rock-salt lutetium bismuthide, -1.5% uniaxial strain along [001], other dimensions held; rev-vdW-DF2 (remark: doubtful: the pseudopotential, basis or grid may have caused an error); lowest optical phonon frequency at Γ (imaginary shown as negative) 116.5 cm-1